Simulation summary

1. W₂Cu₃Zn (space group P4/mmm), fixed W₂Ir₃Zn cell: GGA-PBEsol resistivity ρ at 300 K 18 μΩ cm
2. Fr₂MoOI₅ (space group I4mm), uniaxially strained by -3% along [110]: GGA-PBEsol (remark: not the ground state; without LO-TO splitting) maximum zone-center phonon frequency (no LO-TO splitting) 961 cm^-1
3. CaClI (space group C2/m), +3% uniaxial strain along [001], other dimensions held: evGW0@r2SCAN calculated lowest direct band-gap energy E_dir 6.887 eV
4. Ti₆GaN (space group R3̄): r²SCAN a-axis lattice constant 7.781 Å, lattice parameter c 6.948 Å, mass density 5.072 g/cc, mean distance to the closest neighbouring atom 2.152 Å
5. Ag₂HgGeSe₂Te₂ (space group Fmm2), uniaxially strained by +3% along [100]: sX-LDA calculated bandgap 0.2 eV
6. Fe₂PdPtNi₄B₄ (space group Amm2): optB88-vdW electronic DOS in a window of about ±0.4 eV centered on the Fermi energy 0.779 states/eV per atom, spin polarisation near the Fermi level -27.78 %, maximum spin magnetic moment on a single atom 2.014 Bohr magnetons
7. Al₂GaB₆ (space group R3̄m): GGA-PBEsol (remark: without LO-TO splitting) maximum zone-center phonon frequency (no LO-TO splitting) 953 cm^-1
8. MgCu₂S₂Se (space group I4̄m2): PET-MAD-S 1.6 (machine-learned potential) atomic volume 20 Å^3/atom
9. AuCu (space group Pm3̄m): OFR2 formation enthalpy 0.0 eV atom⁻¹ [measured: AuCu (phase not stated): formation enthalpy -4.46 kcal/mol (298.15 K)]
10. ordered Cs₀.₅K₀.₅LiTe (space group P3̄m1): GGA-PBEsol formation enthalpy -1.0 eV atom⁻¹
11. stannite Cu2ZnSiTe4 (space group I-42m), -2.4% biaxial strain in the (100) plane: PET-OMat-S+D3(BJ) (machine-learned potential) lowest optical-branch frequency at the BZ center (negative for an imaginary mode) 41.09 cm^-1
12. BeCd₃Se₄ (space group I4̄2m): HSE calculated bandgap 2.0 eV
13. Ta₃TiRh₂ (space group P4mm): HSE (remark: without LO-TO splitting) maximum zone-center phonon frequency (no LO-TO splitting) 272 cm^-1
14. Sc₆As₂PS₃ (space group C2/m): GGA-PBEsol lowest optical-branch frequency at the BZ center (negative for an imaginary mode) 123.6 cm^-1
15. Ga2S3 (space group Fddd): GGA-PBEsol (remark: doubtful) ε∞ (isotropic average) 10.03, static refractive index n(0) averaged over directions 3.167 [measured: Ga2S3 (γ, F-43m): electronic permittivity 5.8 (298 K, infrared reflectivity)]
16. Ga₄Al₂Sb₃As₃ (space group P4̄m2): GGA-PBEsol atomic volume 26 Å^3/atom